DFT results

formula & case & theory & shortest Ta–Zn separation, defect charge -1 [Å] & off-center displacement of Ta (charge state -1) [Å] & shortest Ta–Zn separation, defect charge -2 [Å] & off-center displacement of Ta (charge state -2) [Å] \\
\hline
sphalerite zinc telluride & Ta substitutional on Zn & DD-RSH-CAM & 2.66 & 0.42 & 2.63 & 0.44 \\